Simulation summary

According to r2SCAN+rVV10, the reaction Mo(CO)6 → Mo(CO)5* + CO* at a full inhibitor layer of butanethiol (bound by BuSH → C4H9S* + ½ H2; 5.6 per nm²), less one molecule per cell, on bare TiN(100) slab (1.78 nm² surface unit cell) (remark: not checked against measurements; a structure isn't fully relaxed; from a constrained structure, not a true saddle; the reference layer relaxed to a lower form) has a transition-state energy (relative to the separated reactants) of 2.22 eV, an activation barrier (from the adsorbed state) of 2.62 eV and a shift of the transition-state energy by the inhibitor (inhibited less uninhibited surface, each at its best site) of 3.30 eV.
According to rev-vdW-DF2//r2SCAN+rVV10, HfCl4 adsorbed on a full inhibitor layer of aniline (bound by aniline → C6H6N* + ½ H2; 2.7 per nm²) on bare W(110) (1.48 nm² cell) (remark: not checked against measurements) has a molecular adsorption energy (negative if bound) of -0.58 eV.
According to ωB97M-V//r2SCAN+rVV10, the reaction [C8H18O3P]* + Ru(tmm)(CO)3 → [C8H18O3P]Ru(tmm)(CO)2* + CO (Ru(tmm)(CO)3 = tricarbonyl(trimethylenemethane)ruthenium) at a full inhibitor layer of octylphosphonic acid (bound by OctPO3H2 + OH* → PC8H18O3* + H2O; 4.1 per nm²) on amorphous SiO2 with 4.1×10¹⁴ OH/cm² (1.45 nm² surface unit cell) (remark: not checked against measurements; from a constrained structure, not a true saddle; one patch of a glass that a learned potential made; the slab has a lower form) has a transition-state energy (relative to the separated reactants) of 3.77 eV and an activation barrier (from the adsorbed state) of 4.44 eV.
At the transition-state theory on optB88-vdW//r2SCAN+rVV10 (no better than guessing on published processes) level, the initial uptake of tricarbonyl(trimethylenemethane)ruthenium with no inhibitor on bare Ru(0001) versus chlorinated monoclinic HfO2(-111), with 2.3 terminal Cl and 6.9 bridging Cl per nm² (partial pressure of the precursor: 10 Pa) (remark: r2SCAN+rVV10 missed its lab check on sticking probabilities; first steps on ideal surfaces, not a film's selectivity; this approach missed its lab check on selectivity; uptake on Ru(0001) may be too high) shows a log10 of the uptake rate on Ru(0001) over that on chlorinated HfO2 (150 °C) of 17.6, a log10 of the uptake rate on Ru(0001) over that on chlorinated HfO2 (250 °C) of 14.8 and a log10 of the uptake rate on Ru(0001) over that on chlorinated HfO2 (350 °C) of 12.9.
According to rev-vdW-DF2//r2SCAN+rVV10, H2 adsorbed on amorphous Si3N4 with 4.3 NH2 and 4.3 NH per nm², carrying the product of N-H* + Ru(cymene)(chd) → N-Ru(cymene)(chd·H)* (1.16 nm² surface unit cell) (remark: not checked against measurements; one patch of a glass that a learned potential made; the reference surface relaxed to a lower form; the slab has a lower form) has a molecular adsorption energy (negative if bound) of -0.10 eV.
According to r2SCAN+rVV10, the reaction Si2H6 → SiH3* + SiH3* on germanium (100) surface, 2×1 dimer reconstruction, with one hydrogen atom on each dimer atom (1.28 nm² surface unit cell) has a Si-Ge distance at the transition state (a bond that the reaction forms, shorter of two) of 2.70 Å, a Si-Ge distance at the transition state (a bond that the reaction forms, longer of two) of 3.06 Å, a Si-Si distance at the transition state (a bond that the reaction breaks) of 2.75 Å and a lower bound on the transition state's imaginary frequency of 187 cm-1.
At the rev-vdW-DF2//r2SCAN+rVV10 level, the reaction O-[C5H10F3Si]* + Hf(NMe2)4 → O-Hf(NMe2)3* + [C5H10F3Si]NMe2 (Hf(NMe2)4 = tetrakis(dimethylamido)hafnium) at a full inhibitor layer of (dimethylamino)dimethyl(3,3,3-trifluoropropyl)silane (bound by SiMe2(C2H4CF3)(NMe2) + H* → SiC5H10F3* + C2H7N; 1.7 per nm²), less one molecule per cell, on amorphous HfO2 with 6.7×10¹⁴ OH/cm² (1.19 nm² surface unit cell) (remark: not checked against measurements; one patch of a glass that a learned potential made) shows a reaction energy (from the separated reactants to the adsorbed products) of -1.14 eV.
According to transition-state theory on r2SCAN+rVV10, the reaction Ru(chd)(CO)3 → C9H7O3Ru* + H* (by C-H scission; Ru(chd)(CO)3 = tricarbonyl(1,3-cyclohexadiene)ruthenium) on bare Co(0001) (0.84 nm² cell, gas at 10 Pa) (remark: this method missed its lab check on sticking probabilities; a higher saddle may lie on the way; a lower path may exist; with estimated vibrations) has a Arrhenius activation energy of the reaction from the adsorbed state (250 °C) of 0.38 eV, a log10 of the prefactor of the reaction from the adsorbed state in s⁻¹ (250 °C) of 14.3, a log10 of the rate constant of the reaction from the adsorbed state in s⁻¹ (250 °C) of 10.6, a log10 of the reverse rate constant in s⁻¹ (250 °C) of 9.9 and a log10 of the reaction probability per collision (250 °C) of 0.0.